Relaxed structures from a DFT study of an ordered monolayer of the carboxylic acid C3H6O2 (R-COOH → RCOO* + ½ H2, R = ethyl) on bare Au(111)

They can include metastable forms, forms that only their symmetry keeps from distorting, and reference structures, such as a clean host or a free molecule. Many lattices were held, and may come from another functional. Learned potentials proposed many of the starting structures, and made any amorphous part.

A slab (20 Au, 6 C, 10 H and 4 O atoms), relaxed in rev-vdW-DF2 with the first 10 atoms held:
40
Lattice="-1.4497 7.5328 0 -4.3491 -2.5109 0 0 0 30" pbc="T T F"
Au -4.349 -0.837 1
Au -1.45 -0.837 1
Au -2.899 1.674 1
Au -4.349 4.185 1
Au -1.45 4.185 1
Au -2.899 -1.674 3.367
Au -4.349 0.837 3.367
Au -1.45 0.837 3.367
Au -2.899 3.348 3.367
Au -1.45 5.859 3.367
Au -4.305 2.485 5.713
Au -1.419 2.455 5.733
Au -2.876 -0.031 5.802
Au -5.759 4.976 5.769
Au -2.883 5.022 5.756
Au -4.34 -0.892 8.114
Au -2.886 1.619 8.127
Au -4.288 4.106 8.115
Au -1.401 4.13 8.053
Au -2.851 6.612 8.179
O -4.408 -1.105 10.29
O -3.049 1.851 10.344
O -4.001 3.934 10.334
O -1.131 -0.619 10.376
C -0.532 0.383 10.883
C -3.431 2.937 10.887
H -0.962 3.372 11.865
H -1.896 4.887 11.911
C -0.366 0.378 12.4
C -3.071 3.116 12.353
C -1.758 3.911 12.402
H -4.053 5.896 12.372
H -3.651 -0.249 12.651
H -1.748 6.861 12.723
H -1.312 0.764 12.818
H -2.96 2.127 12.822
C -3.521 -1.315 12.883
H -3.876 3.663 12.864
H -1.436 4.073 13.443
H -3.392 -1.427 13.972

A slab (20 Au, 6 C, 10 H and 4 O atoms), relaxed in rev-vdW-DF2 with the first 10 atoms held:
40
Lattice="-1.4497 7.5328 0 -4.3491 -2.5109 0 0 0 30" pbc="T T F"
Au -4.349 -0.837 1
Au -1.45 -0.837 1
Au -2.899 1.674 1
Au -4.349 4.185 1
Au -1.45 4.185 1
Au -2.899 -1.674 3.367
Au -4.349 0.837 3.367
Au -1.45 0.837 3.367
Au -2.899 3.348 3.367
Au -1.45 5.859 3.367
Au -4.295 2.502 5.748
Au -1.417 2.465 5.722
Au -2.881 5.008 5.716
Au -2.893 -0.041 5.796
Au -5.784 4.988 5.799
Au -1.408 4.165 8.04
Au -2.884 1.679 8.112
Au -4.339 4.172 8.141
Au -2.894 6.629 8.129
Au -4.366 -0.836 8.178
O -2.686 1.523 10.284
O -3.9 4.275 10.329
O -2.799 6.279 10.336
O -0.398 1.599 10.398
C -1.562 1.459 10.886
C -3.211 5.199 10.87
H -0.953 3.845 11.692
H -5.052 3.062 11.902
C -1.235 4.708 12.315
C -2.75 4.954 12.303
C -1.691 1.194 12.383
H -2.338 0.306 12.46
H -4.141 -2.321 12.654
H -3.303 4.098 12.713
H -2.276 2.028 12.807
H -2.991 5.843 12.908
H -4.118 -0.598 13.092
C -0.376 0.996 13.118
H -0.888 4.517 13.344
H -0.56 0.736 14.173

A slab (20 Au, 6 C, 10 H and 4 O atoms), relaxed in rev-vdW-DF2 with the first 10 atoms held:
40
Lattice="-1.4497 7.5328 0 -4.3491 -2.5109 0 0 0 30" pbc="T T F"
Au -4.349 -0.837 1
Au -1.45 -0.837 1
Au -2.899 1.674 1
Au -4.349 4.185 1
Au -1.45 4.185 1
Au -2.899 -1.674 3.367
Au -4.349 0.837 3.367
Au -1.45 0.837 3.367
Au -2.899 3.348 3.367
Au -1.45 5.859 3.367
Au -2.882 -0.019 5.716
Au -2.866 4.973 5.719
Au -4.338 2.469 5.796
Au -1.433 2.473 5.795
Au -5.743 5.008 5.753
Au -2.861 6.664 8.04
Au -4.34 -0.869 8.142
Au -2.897 1.594 8.124
Au -4.334 4.179 8.129
Au -1.467 4.176 8.157
O -3.962 -0.743 10.342
O -2.787 1.222 10.318
O -4.077 4.058 10.321
O -1.788 4.123 10.361
C -3.231 0.156 10.862
C -2.94 3.987 10.888
H -1.835 -0.715 12.15
C -2.744 -0.098 12.286
H -4.491 2.195 12.326
C -2.955 3.725 12.392
H -2.086 3.084 12.601
H -4.162 -1.688 12.671
H -2.408 0.856 12.715
H -5.096 3.791 12.77
C -4.251 3.102 12.897
H -2.752 4.689 12.892
C -3.747 -0.812 13.185
H -4.581 -0.144 13.451
H -4.165 2.846 13.965
H -3.268 -1.139 14.121

A slab (12 Au, 3 C, 5 H and 2 O atoms), relaxed in rev-vdW-DF2 with the first 6 atoms held:
22
Lattice="0 5.0219 0 -4.3491 -2.5109 0 0 0 30" pbc="T T F"
Au -1.45 -0.837 1
Au -2.899 1.674 1
Au 0 1.674 1
Au -2.899 -1.674 3.367
Au -1.45 0.837 3.367
Au 0 3.348 3.367
Au -4.339 2.515 5.737
Au -2.922 0.015 5.768
Au -1.446 2.481 5.768
Au -1.465 4.171 8.073
Au -2.937 1.65 8.151
Au -0.035 1.645 8.154
O -4.083 -1.044 10.363
O -2.937 1.991 10.358
C -3.396 3.049 10.901
H -1.782 -0.013 11.856
H -0.886 3.457 11.855
C -3.001 3.272 12.353
C -1.669 4.039 12.368
H -2.896 2.294 12.848
H -3.792 -1.171 12.853
H -1.346 4.225 13.405

A slab (12 Au, 3 C, 5 H and 2 O atoms), relaxed in rev-vdW-DF2 with the first 6 atoms held:
22
Lattice="0 5.0219 0 -4.3491 -2.5109 0 0 0 30" pbc="T T F"
Au -1.45 -0.837 1
Au -2.899 1.674 1
Au 0 1.674 1
Au -2.899 -1.674 3.367
Au -1.45 0.837 3.367
Au 0 3.348 3.367
Au -2.902 -0.015 5.736
Au -0.028 0.008 5.768
Au -1.425 2.519 5.769
Au -2.904 1.684 8.072
Au -1.458 -0.807 8.152
Au 0 1.704 8.154
O -4.051 -0.948 10.362
O -1.759 -0.912 10.364
C -2.903 -1.013 10.912
C -2.906 -1.239 12.424
H -1.704 1.968 12.391
H -3.87 -1.697 12.688
H -0.774 3.443 12.673
H -2.889 -0.239 12.895
C -1.725 2.943 12.902
H -1.788 2.773 13.988

A slab (12 Au, 3 C, 5 H and 2 O atoms), relaxed in rev-vdW-DF2 with the first 6 atoms held:
22
Lattice="0 5.0219 0 -4.3491 -2.5109 0 0 0 30" pbc="T T F"
Au -1.45 -0.837 1
Au -2.899 1.674 1
Au 0 1.674 1
Au -2.899 -1.674 3.367
Au -1.45 0.837 3.367
Au 0 3.348 3.367
Au -2.877 0.014 5.734
Au -4.335 2.491 5.768
Au -1.461 2.532 5.771
Au -4.319 -0.822 8.073
Au -1.421 -0.813 8.148
Au -2.862 1.685 8.154
O -1.655 -0.585 10.364
O -2.83 1.384 10.363
C -2.286 0.371 10.915
C -2.396 0.317 12.439
H -3.276 -1.668 12.583
H -3.288 0.895 12.724
H -1.513 3.376 12.73
H -1.523 0.873 12.829
C -2.429 -1.1 12.998
H -2.523 -1.078 14.095

A slab (28 Au, 6 C, 10 H and 4 O atoms), relaxed in rev-vdW-DF2 with the first 14 atoms held:
48
Lattice="-2.8994 10.0437 0 -4.3491 -2.5109 0 0 0 30" pbc="T T F"
Au -4.349 -0.837 1
Au -1.45 -0.837 1
Au -2.899 1.674 1
Au -4.349 4.185 1
Au -1.45 4.185 1
Au -5.799 6.696 1
Au -2.899 6.696 1
Au -2.899 -1.674 3.367
Au -4.349 0.837 3.367
Au -1.45 0.837 3.367
Au -5.799 3.348 3.367
Au -2.899 3.348 3.367
Au -4.349 5.859 3.367
Au -2.899 8.37 3.367
Au -4.35 -2.496 5.708
Au -2.904 0.032 5.736
Au -4.333 7.539 5.735
Au -4.343 2.545 5.8
Au -1.466 2.538 5.784
Au -5.794 5.02 5.785
Au -2.881 5.034 5.8
Au -4.322 -0.855 8.122
Au -1.444 -0.794 8.143
Au -5.83 6.782 8.124
Au -2.872 1.672 8.163
Au -1.411 4.193 8.159
Au -4.354 4.276 8.161
Au -2.92 6.783 8.16
O -3.162 1.49 10.367
O -5.449 1.642 10.364
O -4.227 4.55 10.368
O -3.218 6.608 10.367
C -4.311 1.511 10.919
C -3.772 5.602 10.92
C -4.331 1.335 12.435
C -3.938 5.678 12.436
H -6.074 6.118 12.438
H -0.659 1.772 12.455
H -1.966 2.969 12.485
H -5.684 4.39 12.495
H -3.309 1.116 12.771
H -3.619 6.674 12.77
H -4.628 2.308 12.864
C -0.959 2.751 12.864
H -3.244 4.937 12.871
C -5.376 5.378 12.862
H -0.992 2.669 13.961
H -5.469 5.406 13.958

A slab (28 Au, 6 C, 10 H and 4 O atoms), relaxed in rev-vdW-DF2 with the first 14 atoms held:
48
Lattice="-7.2484 2.5109 0 -5.7987 -5.0219 0 0 0 30" pbc="T T F"
Au -8.698 -3.348 1
Au -5.799 -3.348 1
Au -10.148 -0.837 1
Au -7.248 -0.837 1
Au -4.349 -0.837 1
Au -1.45 -0.837 1
Au -5.799 1.674 1
Au -7.248 -4.185 3.367
Au -11.598 -1.674 3.367
Au -8.698 -1.674 3.367
Au -5.799 -1.674 3.367
Au -2.899 -1.674 3.367
Au -7.248 0.837 3.367
Au -4.349 0.837 3.367
Au -10.163 -2.564 5.738
Au -7.251 -2.534 5.737
Au -4.356 -2.546 5.721
Au -2.866 -0.052 5.735
Au -8.675 -0.037 5.772
Au -5.814 -0.017 5.764
Au -7.25 2.503 5.787
Au -8.73 -3.413 8.11
Au -5.806 -3.37 8.128
Au -10.172 -0.905 8.106
Au -4.323 -0.89 8.083
Au -7.295 -0.928 8.159
Au -1.473 -0.892 8.158
Au -5.793 1.59 8.153
O -5.676 -2.966 10.34
O -1.141 -0.798 10.347
O -7.02 -1.117 10.398
O -6.095 1.726 10.352
C -6.187 -1.939 10.898
C -7.241 1.782 10.9
H -4.181 -0.203 11.523
H -3.562 -1.863 11.698
C -4.215 -1.105 12.156
C -5.657 -1.626 12.291
C -7.276 1.951 12.415
H -11.308 -1.819 12.592
H -0.787 0.213 12.621
H -6.308 -0.879 12.764
H -7.69 1.011 12.821
H -5.673 -2.546 12.896
H -5.203 1.487 12.901
C -11.731 -2.727 13.047
H -3.807 -0.844 13.145
H -11.849 -2.557 14.129

A slab (28 Au, 6 C, 10 H and 4 O atoms), relaxed in rev-vdW-DF2 with the first 14 atoms held:
48
Lattice="-2.8994 10.0437 0 -4.3491 -2.5109 0 0 0 30" pbc="T T F"
Au -4.349 -0.837 1
Au -1.45 -0.837 1
Au -2.899 1.674 1
Au -4.349 4.185 1
Au -1.45 4.185 1
Au -5.799 6.696 1
Au -2.899 6.696 1
Au -2.899 -1.674 3.367
Au -4.349 0.837 3.367
Au -1.45 0.837 3.367
Au -5.799 3.348 3.367
Au -2.899 3.348 3.367
Au -4.349 5.859 3.367
Au -2.899 8.37 3.367
Au -4.335 -2.502 5.746
Au -4.357 2.535 5.731
Au -1.453 2.522 5.708
Au -2.865 -0.002 5.754
Au -5.809 5.041 5.793
Au -2.927 5.043 5.781
Au -4.337 7.543 5.841
Au -4.367 -0.734 8.117
Au -2.9 1.727 8.147
Au -1.442 4.163 8.111
Au -5.838 6.776 8.141
Au -1.478 -0.731 8.178
Au -4.358 4.175 8.154
Au -2.901 6.684 8.182
O -6.096 6.894 10.331
O -1.138 -0.564 10.385
O -4.658 3.894 10.361
O -2.601 6.474 10.377
C -5.801 3.803 10.911
C -2.877 9.48 10.912
C -5.822 3.399 12.382
H -1.798 4.854 12.384
C -2.842 9.57 12.435
H -3.707 2.961 12.631
H -0.743 0.221 12.74
H -5.048 6.785 12.657
H -5.566 8.477 12.661
H -3.149 8.575 12.801
H -2.283 6.472 12.873
C -5.838 7.468 13.002
C -4.493 3.563 13.109
H -4.166 4.613 13.093
H -5.864 7.461 14.103
H -4.587 3.247 14.159
